Simulation summary

1. GeSi2 (space group C2/m), -3% biaxial strain in the (001) plane: PBEsol (remark: without LO-TO splitting) ω_max(Γ) 525 cm^-1